Calculated properties

We ran DFT (r2SCAN) on TmVO4 [I41/a] and found that its energy of formation is -3.31 eV/atom.
When LuSiCN [R-3m] is calculated with DFT (r2SCAN), the energy of formation is -0.84 eV/atom.
When rubidium aluminum molybdate [#148] is calculated with DFT (r2SCAN), the energy of formation is -2.42 eV/atom.
We ran r2SCAN+rVV10 on Ta2Si [I4/mcm] and found that its energy of formation is -0.62 eV/atom. Experiment gives it a formation enthalpy of -125.6 kJ/mol (298 K).
When KLi5Nb6O12 [P-3m1] is calculated with DFT (r2SCAN), the energy of formation is -2.56 eV/atom.
When Ni17Ag6Ge3 [#2] is calculated with DFT (r2SCAN), the energy of formation is 0.00 eV/atom.
We ran DFT (PBE) on IrBe2B2 [#139] and found that its energy of formation is 0.11 eV/atom.
We ran DFT (r2SCAN) on cobalt monogermanide [#62] and found that its energy of formation is -0.10 eV/atom.
When LaIrSn3 [#129] is calculated with DFT (r2SCAN), the energy of formation is -0.52 eV/atom.
We ran DFT (r2SCAN) on NbTc2As [Fm-3m] and found that its energy of formation is -0.23 eV/atom.
We ran r2SCAN+rVV10 on Tl2CdCl4 [#64] and found that its energy of formation is -1.29 eV/atom.
When NiPtAl2 [P21] is calculated with DFT (r2SCAN), the energy of formation is -0.87 eV/atom.
We ran DFT (r2SCAN) on sodium hexafluorozirconate [#15] and found that its energy of formation is -3.64 eV/atom.
When ThMnGe [#129] is calculated with DFT (r2SCAN), the energy of formation is -0.57 eV/atom.
When LaIrInSnGe [#129] is calculated with DFT (r2SCAN), the energy of formation is -0.67 eV/atom.
We ran r2SCAN+rVV10 on BaZnCl4 [#60] and found that its energy of formation is -2.23 eV/atom.